Simulation summary

At the r2SCAN+rVV10 level, a lone W adatom on the Ta-alloyed Cu(100) surface, with Ta in 25% of top-layer sites (remark: this method missed its lab check on metal adatoms; a lower site may have been missed; the adatom is metastable, as it's lower once it enters or rearranges the surface; the adatom is partly embedded, or the surface buckles under it; the added element's arrangement is assumed) shows an adsorption energy relative to the free atom (negative = bound) of -5.975 eV.